Relaxed structures from a DFT study of a regular O atom near the interface of SiO2 on Si0.75Ge0.25(001) strained to Si

They can include metastable forms and reference structures, such as a clean host or a free molecule. Learned potentials proposed many of the starting structures, and made any amorphous part.

A reaction's end (Ge20H7O69Si113, charge +1), relaxed in HSE06:
209
Lattice="10.8886 0 0 0 10.8886 0 0.5327 0.1803 30.2467" pbc="T T T"
O 2.844 8.198 0.164
O 8.352 2.684 0.285
Si 4.404 4.192 0.635
Si 1.684 7.099 0.598
Si 1.288 1.242 0.707
Si 3.945 9.307 0.696
Si 7.457 7.383 0.795
Si 9.127 9.126 0.817
Si 7.314 1.574 0.886
Si 9.468 3.786 0.856
Si 2.835 5.452 1.887
Si 2.812 0.021 2
Si 5.635 2.764 2.027
Si 8.328 5.519 1.979
Si 0.112 8.201 1.955
Si 5.593 8.199 1.988
Si 0.079 2.603 2.173
Si 8.309 10.838 2.212
Si 4.204 1.392 3.337
Si 1.52 4.074 3.324
Si 4.214 6.786 3.303
Si 7.003 4.126 3.382
Si 9.704 6.812 3.374
Si 1.466 9.537 3.366
Si 6.836 9.542 3.468
Si 9.654 1.304 3.56
Si 2.882 2.764 4.721
Ge 5.542 5.425 4.75
Si 2.872 8.174 4.682
Si 8.307 8.18 4.729
Ge 5.496 0.032 4.821
Si 8.316 2.762 4.792
Ge 0.149 5.416 4.759
Ge 0.138 10.812 4.868
Ge 1.538 6.83 6.145
Ge 1.532 1.397 6.166
Ge 6.937 1.414 6.19
Si 4.195 4.072 6.17
Si 9.666 4.07 6.183
Ge 6.952 6.825 6.153
Si 4.146 9.504 6.165
Si 9.611 9.474 6.208
Si 2.874 5.443 7.55
Si 8.311 5.428 7.534
Si 5.545 8.188 7.529
Si 11.006 8.152 7.543
Si 11.015 2.729 7.558
Si 5.553 2.759 7.562
Si 2.847 10.876 7.554
Si 8.295 10.884 7.556
Si 4.19 1.383 8.881
Si 9.639 1.373 8.918
Si 1.515 4.067 8.896
Si 6.954 4.084 8.907
Si 4.205 6.831 8.914
Si 9.654 6.792 8.89
Si 1.476 9.514 8.896
Si 6.916 9.531 8.896
Si 8.295 8.163 10.22
Si 2.883 2.74 10.271
Si 8.3 2.745 10.294
Ge 5.574 5.441 10.292
Ge 11.006 5.404 10.274
Si 2.85 8.2 10.277
Ge 5.528 10.908 10.273
Ge 10.993 10.862 10.298
Si 9.593 9.474 11.644
Ge 1.534 1.372 11.679
Ge 6.892 1.417 11.707
Si 4.217 4.069 11.691
Si 9.654 4.064 11.702
Ge 1.514 6.794 11.677
Ge 6.976 6.835 11.698
Si 4.161 9.568 11.682
Si 11.036 2.72 13.041
Si 10.933 8.11 13.005
Si 5.55 8.238 12.992
Si 8.224 10.82 12.985
Si 2.913 5.432 13.065
Si 8.333 5.431 13.091
Si 2.857 10.904 13.132
Si 5.531 2.784 13.157
Si 9.607 1.29 14.241
Si 1.417 9.435 14.313
Si 1.551 4.058 14.395
Si 4.264 6.888 14.365
Si 6.872 9.528 14.42
Si 6.971 4.137 14.493
Si 9.639 6.805 14.488
Si 4.178 1.421 14.554
Si 10.891 10.755 15.579
Si 8.37 2.652 15.68
Si 2.804 8.16 15.692
Ge 11.088 5.416 15.794
Ge 5.767 5.745 15.832
Si 8.257 8.217 15.792
Si 3.013 2.975 15.932
Ge 5.574 10.918 15.894
O 1.059 0.882 16.307
Si 10.069 3.624 16.952
Si 7.296 1.167 17.134
Si 4.199 4.603 17.067
Si 1.81 6.575 17.107
Si 3.954 9.614 17.087
Si 9.405 9.757 17.074
Si 0.799 2.017 17.432
O 2.306 2.63 17.426
Ge 6.93 7.182 17.494
O 3.021 5.607 17.63
O 8.363 10.909 17.625
H 3.022 10.539 17.784
O 5.016 3.983 18.329
H 9.628 4.005 18.305
O 6.8 2.023 18.43
O 1.093 7.217 18.417
O 9.985 8.964 18.387
Si 5.333 8.575 18.612
O 11.189 1.252 18.766
Si 6.313 3.414 19.093
O 7.54 4.48 19.141
Si 10.627 7.683 19.149
O 9.587 6.429 19.187
Si 8.009 6.029 19.367
O 5.923 9.868 19.454
O 4.756 7.55 19.765
Si 10.913 1.271 20.35
O 5.828 3.122 20.591
O 11.043 8.169 20.634
O 9.326 1.209 20.723
O 0.657 2.637 20.9
Si 5.633 10.427 20.949
O 4.641 0.806 21.018
O 7.743 6.331 20.954
O 0.695 10.81 20.959
O 3.246 2.989 21.25
Si 4.569 7.692 21.369
Si 4.705 2.361 21.454
O 1.588 4.993 21.644
Si 10.931 9.468 21.586
O 7.035 10.91 21.565
O 3.047 7.289 21.729
Si 8.59 0.27 21.826
Si 1.771 3.372 21.793
O 4.934 9.219 21.782
O 9.352 9.734 21.845
O 5.533 6.704 22.201
Si 7.024 6.125 22.389
Si 2.327 6.104 22.552
O 6.984 4.573 22.866
O 5.207 2.549 22.986
O 0.778 9.193 22.991
O 8.732 0.964 23.273
O 1.505 2.852 23.297
O 3.466 5.284 23.358
O 7.739 6.968 23.577
O 1.337 6.73 23.661
Si 6.199 3.519 23.817
H 1.968 3.261 24.032
Si 0.667 8.104 24.167
O 10.026 7.801 24.509
Si 8.086 1.23 24.711
O 7.202 2.579 24.669
O 5.334 4.371 24.894
Si 3.92 5.132 24.882
Si 8.595 7.238 24.913
O 7.173 10.833 25.157
O 2.75 4.218 25.547
O 1.373 8.668 25.493
O 4.037 6.573 25.591
O 9.316 1.46 25.743
O 8.754 5.849 25.746
O 7.921 8.374 25.87
O 5.397 8.855 25.946
Si 6.853 9.558 26.099
H 2.727 10.669 26.259
O 0.794 2.668 26.404
Si 4.52 7.677 26.661
Si 2.081 9.434 26.715
Si 10.169 2.259 26.844
Si 2.075 3.547 26.843
O 9.383 3.637 27.197
Si 9.007 5.221 27.21
O 3.224 8.415 27.303
O 3.206 2.605 27.528
O 6.886 10.174 27.626
O 5.352 4.194 27.671
O 5.414 6.878 27.768
O 0.959 9.847 27.834
O 1.671 4.726 27.861
O 10.244 6.031 27.906
O 10.339 1.211 28.087
O 7.648 5.419 28.063
O 5.503 1.555 28.179
Si 4.595 2.903 28.285
Si 6.065 5.504 28.335
Si 6.15 0.195 28.712
Si 0.617 5.516 28.788
Si 10.976 10.792 28.809
O 1.426 6.712 29.515
O 9.715 9.969 29.49
H 8.298 11.036 29.481
H 7.718 7.376 29.598
O 5.158 10.243 29.631
O 7.497 0.722 29.658
O 4.322 3.264 29.834
H 2.377 2.327 29.949
O 10.909 4.47 29.855
O 5.808 5.413 29.943
O 0.952 0.318 30.098
